| Formula | Symmetry | System | Theory | Remark | Result |
|---|---|---|---|---|---|
| BiGaO$_{3}$ (010) | Pcca, #54 | - | band alignment in G0W0 (on r2SCAN's bands) | about 1.7 eV more on a face of like energy | ionisation potential of the most stable crystal face from one-shot GW 5.87 eV; G0W0 electron affinity of the most stable surface 2.39 eV |
| scheelite-type strontium tungstate (001) | - | - | band alignment in G0W0 (on r2SCAN's bands) | - | ionisation potential of the most stable crystal face from one-shot GW 8.84 eV; G0W0 electron affinity of the most stable surface 1.80 eV |
| Sr4LaO(BO3)3 | Cm | (010) surface | band alignment in G0W0 (on r2SCAN's bands) | from the mean of two faces 0.4 eV apart; a learned potential puts a cut that couldn't be used 0.27 J/m² lower | ionisation potential of the most stable crystal face from one-shot GW 7.10 eV; G0W0 electron affinity of the most stable surface 0.31 eV |
| TlF | Pm-3m | (110) surface | band alignment in G0W0 (on r2SCAN's bands) | a learned potential puts a cut that couldn't be used 0.12 J/m² lower; the crystal distorts in a learned potential | ionisation potential of the most stable crystal face from one-shot GW 6.24 eV; depth of the G0W0 quasiparticle conduction band edge below the vacuum level 3.56 eV |
| bismuth triazide (010) | P-1, #2 | - | band alignment in G0W0 (on r2SCAN's bands) | - | ionisation potential of the most stable crystal face from one-shot GW 8.27 eV; depth of the G0W0 quasiparticle conduction band edge below the vacuum level 4.32 eV |
| Ga2GeTe | I-42d | (110) surface | band alignment in G0W0 (on r2SCAN's bands) | - | ionisation potential of the most stable crystal face from one-shot GW 5.38 eV; depth of the G0W0 quasiparticle conduction band edge below the vacuum level 4.21 eV |
| zircon-type scandium vanadate (100) | I4$_{1}$/amd, #141 | - | band alignment in G0W0 (on r2SCAN's bands) | - | ionisation potential of the most stable crystal face from one-shot GW 9.15 eV; G0W0 electron affinity of the most stable surface 4.46 eV |
| Al$_{7}$BN$_{8}$ (001) | Cm, #8 | - | band alignment in G0W0 (on r2SCAN's bands) | from the mean of two faces 0.7 eV apart | ionisation potential of the most stable crystal face from one-shot GW 7.50 eV; depth of the G0W0 quasiparticle conduction band edge below the vacuum level 1.66 eV |
| magnesite (magnesium carbonate) | - | (10-14) face | band alignment in G0W0 (on r2SCAN's bands) | - | ionisation potential of the most stable crystal face from one-shot GW 9.76 eV; G0W0 electron affinity of the most stable surface 0.60 eV |
| Cd$_{2}$ZnS$_{3}$ (100) | Imm2, #44 | - | band alignment in G0W0 (on r2SCAN's bands) | - | ionisation potential of the most stable crystal face from one-shot GW 7.17 eV; depth of the G0W0 quasiparticle conduction band edge below the vacuum level 4.55 eV |
| InAlN$_{2}$ (100) | Pna2$_{1}$, #33 | - | band alignment in G0W0 (on r2SCAN's bands) | - | ionisation potential of the most stable crystal face from one-shot GW 6.89 eV; depth of the G0W0 quasiparticle conduction band edge below the vacuum level 3.78 eV |
| HgCd4Te5 | I-4 | (120) surface | band alignment in G0W0 (on r2SCAN's bands) | - | ionisation potential of the most stable crystal face from one-shot GW 6.16 eV; depth of the G0W0 quasiparticle conduction band edge below the vacuum level 4.78 eV |
| RbAlSi$_{3}$O$_{8}$ (100) | P-1, #2 | - | band alignment in G0W0 (on r2SCAN's bands) | - | ionisation potential of the most stable crystal face from one-shot GW 10.13 eV; G0W0 electron affinity of the most stable surface 1.46 eV |
| Cd$_{3}$BeTe$_{4}$ (110) | P-43m, #215 | - | band alignment in G0W0 (on r2SCAN's bands) | - | ionisation potential of the most stable crystal face from one-shot GW 6.38 eV; depth of the G0W0 quasiparticle conduction band edge below the vacuum level 4.00 eV |
| weberite-type Y$_{3}$TaO$_{7}$ (011) | C222$_{1}$, #20 | - | band alignment in G0W0 (on r2SCAN's bands) | - | ionisation potential of the most stable crystal face from one-shot GW 7.71 eV; depth of the G0W0 quasiparticle conduction band edge below the vacuum level 1.90 eV |
| orthorhombic lanthanum dititanate (010) | Cmc2$_{1}$, #36 | - | band alignment in G0W0 (on r2SCAN's bands) | - | ionisation potential of the most stable crystal face from one-shot GW 7.67 eV; depth of the G0W0 quasiparticle conduction band edge below the vacuum level 2.98 eV |
| Ca$_{3}$Ti$_{2}$O$_{7}$ (110) | I4/mmm, #139 | - | band alignment in G0W0 (on r2SCAN's bands) | about 1.2 eV less on a face of like energy; the crystal distorts in a learned potential | ionisation potential of the most stable crystal face from one-shot GW 7.17 eV; depth of the G0W0 quasiparticle conduction band edge below the vacuum level 3.26 eV |
| SrGa2O4 | P6322 | (0001) surface | band alignment in G0W0 (on r2SCAN's bands) | from the mean of two faces 0.3 eV apart; a learned potential puts a cut that couldn't be used 0.24 J/m² lower; the crystal distorts in a learned potential | ionisation potential of the most stable crystal face from one-shot GW 7.92 eV; depth of the G0W0 quasiparticle conduction band edge below the vacuum level 2.65 eV |
| AlGePo | P-3m1 | (0001) surface | band alignment in G0W0 (on r2SCAN's bands) | - | ionisation potential of the most stable crystal face from one-shot GW 5.04 eV; depth of the G0W0 quasiparticle conduction band edge below the vacuum level 3.96 eV |
| Bi2MgTe4 | R-3m | (0001) surface | band alignment in G0W0 (on r2SCAN's bands) | - | ionisation potential of the most stable crystal face from one-shot GW 5.50 eV; depth of the G0W0 quasiparticle conduction band edge below the vacuum level 4.38 eV |
| spinel CdIn2O4 | Fd-3m | (100) surface | band alignment in G0W0 (on r2SCAN's bands) | - | ionisation potential of the most stable crystal face from one-shot GW 7.40 eV; depth of the G0W0 quasiparticle conduction band edge below the vacuum level 4.57 eV |
| Ga2AlAsTe3 | Cm | (001) surface | band alignment in G0W0 (on r2SCAN's bands) | from the mean of two faces 0.5 eV apart | ionisation potential of the most stable crystal face from one-shot GW 5.62 eV; G0W0 electron affinity of the most stable surface 4.50 eV |
| ZrSeS (0001) | P3m1, #156 | - | band alignment in G0W0 (on r2SCAN's bands) | - | ionisation potential of the most stable crystal face from one-shot GW 6.87 eV; depth of the G0W0 quasiparticle conduction band edge below the vacuum level 5.25 eV |
| HoScO3 | Pnma | (121) surface | band alignment in G0W0 (on r2SCAN's bands) | 4f levels left out | ionisation potential of the most stable crystal face from one-shot GW 8.01 eV; G0W0 electron affinity of the most stable surface 0.79 eV |